Calculated properties

KRhF4 (C2/c) was studied in DFT-r2SCAN, where its electric field gradient (EFG) Vzz at potassium nuclei equals 0.84 ×10²¹ V/m², its η of the EFG at K equals 0.58, its size of the K NMR quadrupolar coupling CQ equals 1.23 MHz, its highest ν_NQR(K) equals 0.648 MHz, its electric field gradient (EFG) Vzz at rhodium nuclei equals -10.3 ×10²¹ V/m² and its η of the EFG at Rh equals 0.13.
Within r2SCAN+rVV10, BaAu2SnSe4 (Ama2) is found to have an electric field gradient (EFG) Vzz at barium nuclei of 6.08 ×10²¹ V/m², a η of the EFG at Ba of 0.79, a size of the Ba NMR quadrupolar coupling CQ of 34.7 MHz, a highest ν_NQR(Ba) of 19.1 MHz, an electric field gradient (EFG) Vzz at tin nuclei of -9.18 ×10²¹ V/m² and a η of the EFG at Sn of 0.80.
SrAg4Al6 (P-6m2) was studied in DFT-r2SCAN, where its electric field gradient (EFG) Vzz at strontium nuclei equals -3.07 ×10²¹ V/m², its η of the EFG at Sr equals 0.00, its size of the Sr NMR quadrupolar coupling CQ equals 22.6 MHz and its highest ν_NQR(Sr) equals 3.77 MHz.
LiY2Te3 (Immm) was studied in r2SCAN+rVV10, where its electric field gradient (EFG) Vzz at lithium nuclei equals -0.01 ×10²¹ V/m², its electric field gradient (EFG) Vzz at yttrium nuclei equals -0.76 ×10²¹ V/m² and its η of the EFG at Y equals 0.95.
Within DFT-r2SCAN, La2Co3Sn (R-3m) is found to have an electric field gradient (EFG) Vzz at lanthanum nuclei of 4.75 ×10²¹ V/m², a η of the EFG at La of 0.00, a size of the La NMR quadrupolar coupling CQ of 23.7 MHz, a highest ν_NQR(La) of 5.07 MHz, an electric field gradient (EFG) Vzz at cobalt nuclei of 2.21 ×10²¹ V/m² and a η of the EFG at Co of 0.84.
Within r2SCAN+rVV10, Cs2P2S6 (Immm) is found to have an electric field gradient (EFG) Vzz at cesium nuclei of 4.61 ×10²¹ V/m², a η of the EFG at Cs of 0.56, a size of the Cs NMR quadrupolar coupling CQ of 0.382 MHz, a highest ν_NQR(Cs) of 0.079 MHz, an electric field gradient (EFG) Vzz at phosphorus nuclei of -5.07 ×10²¹ V/m² and a η of the EFG at P of 0.46.
Within DFT-r2SCAN, TiAl5 (P6322) is found to have an electric field gradient (EFG) Vzz at titanium nuclei of 1.38 ×10²¹ V/m², a η of the EFG at Ti of 0.00, a size of the Ti NMR quadrupolar coupling CQ of 8.27 MHz and a highest ν_NQR(Ti) of 1.77 MHz.
Within r2SCAN+U, FeInO3 (Pnma) is found to have an electric field gradient (EFG) Vzz at iron nuclei of 3.74 ×10²¹ V/m², a η of the EFG at Fe of 0.40, an electric field gradient (EFG) Vzz at indium nuclei of -9.46 ×10²¹ V/m², a η of the EFG at In of 0.73, a size of the In NMR quadrupolar coupling CQ of 177 MHz and a highest ν_NQR(In) of 28.1 MHz.
nickel(III) phosphate (C2) was studied in r2SCAN+U, where its electric field gradient (EFG) Vzz at nickel nuclei equals 6.25 ×10²¹ V/m², its η of the EFG at Ni equals 0.81, its size of the Ni NMR quadrupolar coupling CQ equals 24.5 MHz, its highest ν_NQR(Ni) equals 13.5 MHz, its electric field gradient (EFG) Vzz at phosphorus nuclei equals 0.80 ×10²¹ V/m² and its η of the EFG at P equals 0.89.
Within r2SCAN+rVV10, Rb2VTeSe2 (C2/m) is found to have an electric field gradient (EFG) Vzz at vanadium nuclei of 5.88 ×10²¹ V/m², a η of the EFG at V of 0.63, a size of the V NMR quadrupolar coupling CQ of 7.40 MHz, a highest ν_NQR(V) of 1.52 MHz, an electric field gradient (EFG) Vzz at tellurium nuclei of -7.44 ×10²¹ V/m² and a η of the EFG at Te of 0.36.
Within DFT-r2SCAN, Ag6SeF5 (C2/m) is found to have an electric field gradient (EFG) Vzz at selenium nuclei of -8.35 ×10²¹ V/m² and a η of the EFG at Se of 0.91.
Nb3Ni2Pt3 (Immm) was studied in DFT-r2SCAN, where its electric field gradient (EFG) Vzz at nickel nuclei equals -1.75 ×10²¹ V/m², its η of the EFG at Ni equals 0.71, its size of the Ni NMR quadrupolar coupling CQ equals 6.85 MHz and its highest ν_NQR(Ni) equals 3.70 MHz.
Within DFT-r2SCAN, Bi2(AsO5)(OH) (Cm) is found to have an electric field gradient (EFG) Vzz at bismuth nuclei of -36.7 ×10²¹ V/m², a η of the EFG at Bi of 0.56, a size of the Bi NMR quadrupolar coupling CQ of 374 MHz, a highest ν_NQR(Bi) of 60.8 MHz, an electric field gradient (EFG) Vzz at hydrogen nuclei of 4.14 ×10²¹ V/m² and a η of the EFG at H of 0.02.
Within r2SCAN+rVV10, C12H8BrCuN2 (P-1) is found to have an electric field gradient (EFG) Vzz at copper nuclei of -4.80 ×10²¹ V/m², a η of the EFG at Cu of 0.51, a size of the Cu NMR quadrupolar coupling CQ of 25.5 MHz, a highest ν_NQR(Cu) of 13.3 MHz, an electric field gradient (EFG) Vzz at bromine nuclei of -12.9 ×10²¹ V/m² and a η of the EFG at Br of 0.93.
Within DFT-r2SCAN, CoRu3Al4 (I4/mmm) is found to have an electric field gradient (EFG) Vzz at aluminum nuclei of -0.44 ×10²¹ V/m², a η of the EFG at Al of 0.98, a size of the Al NMR quadrupolar coupling CQ of 1.55 MHz and a highest ν_NQR(Al) of 0.413 MHz.
Within DFT-r2SCAN, SrCu2AlSe4 (I-42m) is found to have an electric field gradient (EFG) Vzz at strontium nuclei of 0.02 ×10²¹ V/m², an electric field gradient (EFG) Vzz at copper nuclei of 1.61 ×10²¹ V/m², a η of the EFG at Cu of 0.00, a size of the Cu NMR quadrupolar coupling CQ of 8.55 MHz, a highest ν_NQR(Cu) of 4.28 MHz and an electric field gradient (EFG) Vzz at aluminum nuclei of -0.05 ×10²¹ V/m².
NaBiCd2Cl8 (P2/m) was studied in r2SCAN+rVV10, where its electric field gradient (EFG) Vzz at sodium nuclei equals -0.145 ×10²¹ V/m², its η of the EFG at Na equals 0.06, its size of the Na NMR quadrupolar coupling CQ equals 0.366 MHz, its highest ν_NQR(Na) equals 0.183 MHz, its electric field gradient (EFG) Vzz at bismuth nuclei equals 14.7 ×10²¹ V/m² and its η of the EFG at Bi equals 0.18.
Ti9S2 (I41/amd) was studied in DFT-r2SCAN, where its electric field gradient (EFG) Vzz at sulfur nuclei equals -1.81 ×10²¹ V/m², its η of the EFG at S equals 0.68, its size of the S NMR quadrupolar coupling CQ equals 3.03 MHz and its highest ν_NQR(S) equals 1.63 MHz.
Within DFT-r2SCAN, Sr2CuN (Cmcm) is found to have an electric field gradient (EFG) Vzz at copper nuclei of -3.33 ×10²¹ V/m², a η of the EFG at Cu of 0.39, a size of the Cu NMR quadrupolar coupling CQ of 17.7 MHz, a highest ν_NQR(Cu) of 9.08 MHz, an electric field gradient (EFG) Vzz at nitrogen nuclei of 0.59 ×10²¹ V/m² and a η of the EFG at N of 0.30.
phosphorus pentafluoride (P63/mmc) was studied in r2SCAN+rVV10, where its electric field gradient (EFG) Vzz at phosphorus nuclei equals -1.46 ×10²¹ V/m² and its η of the EFG at P equals 0.00.
Within DFT-r2SCAN, YAgP2 (P4/nmm) is found to have an electric field gradient (EFG) Vzz at yttrium nuclei of 3.46 ×10²¹ V/m², a η of the EFG at Y of 0.00, an electric field gradient (EFG) Vzz at silver nuclei of 0.80 ×10²¹ V/m² and a η of the EFG at Ag of 0.00.
TiV6W (Amm2) was studied in DFT-r2SCAN, where its electric field gradient (EFG) Vzz at titanium nuclei equals -1.43 ×10²¹ V/m², its η of the EFG at Ti equals 0.86, its size of the Ti NMR quadrupolar coupling CQ equals 8.55 MHz, its highest ν_NQR(Ti) equals 1.69 MHz, its electric field gradient (EFG) Vzz at tungsten nuclei equals 5.06 ×10²¹ V/m² and its η of the EFG at W equals 0.43.
Within DFT-r2SCAN, LaRh2Sn4 (Pnma) is found to have an electric field gradient (EFG) Vzz at lanthanum nuclei of 5.44 ×10²¹ V/m², a η of the EFG at La of 0.42, a size of the La NMR quadrupolar coupling CQ of 27.1 MHz and a highest ν_NQR(La) of 5.70 MHz.
Within DFT-r2SCAN, Mg2HfZr3N6 (C2/m) is found to have an electric field gradient (EFG) Vzz at magnesium nuclei of 0.06 ×10²¹ V/m², a η of the EFG at Mg of 1, a size of the Mg NMR quadrupolar coupling CQ of 0.305 MHz, a highest ν_NQR(Mg) of 0.081 MHz, an electric field gradient (EFG) Vzz at hafnium nuclei of 2.02 ×10²¹ V/m² and a η of the EFG at Hf of 0.49.